DFT results

## thermal-mode ALD of MoSi2, step 1 MoBr4, step 2 SiH2I2, on the Si-terminated tetragonal MoSi2(112) growth surface, doses: 10 Pa for 2 s then 100 Pa for 10 s, with 5 s purges
a mean-field microkinetic model on RPBE//rev-vdW-DF2 (worse than guessing on published processes) results
remark: this model missed its lab check; growth from the precursor alone may be false; some by-products' volatility is assumed; etching; that may be false, as this functional puts deposition too far uphill; etching may be this functional's error
net growth per cycle of molybdenum at a deposition temperature of 400 °C: -0.17 atoms/nm²
net growth per cycle of silicon at a deposition temperature of 400 °C: -0.34 atoms/nm²

## thermal ABC-type ALD of Mo3Si (A = MoCl4, B = Si2Cl6, C = H2) on Si-terminated Mo3Si(110), doses: 10 Pa for 2 s then 100 Pa for 10 s then 100 Pa for 10 s, with 5 s purges
a mean-field microkinetic model on rev-vdW-DF2 (worse than guessing on published processes) results
remark: this model missed its lab check; self-limited growth, off the film's composition; the amount may depend on the film's assumed reach
net growth per cycle of molybdenum at a deposition temperature of 300 °C: 12 atoms/nm²
net growth per cycle of silicon at a deposition temperature of 300 °C: 21 atoms/nm²
net growth per cycle of molybdenum at a deposition temperature of 400 °C: 14 atoms/nm²
net growth per cycle of silicon at a deposition temperature of 400 °C: 29 atoms/nm²

## thermal ALD of Mo on Mo(110) from MoH2Cp2, then HI, then H2, doses: 10 Pa for 2 s then 100 Pa for 10 s then 100 Pa for 10 s, with 5 s purges
a mean-field microkinetic model on r²SCAN+rVV10//rev-vdW-DF2 (worse than guessing on published processes) results
remark: this model missed its lab check; the model has no sink for the precursor's carbon, so any that stays limits growth; no growth of Mo, with solid MoC favoured; that may be false, as this functional puts deposition too far uphill
net growth per cycle of molybdenum at a deposition temperature of 200 °C: 0.00 atoms/nm²
net growth per cycle of molybdenum at a deposition temperature of 300 °C: 0.0066 atoms/nm²
net growth per cycle of molybdenum at a deposition temperature of 400 °C: 0.020 atoms/nm²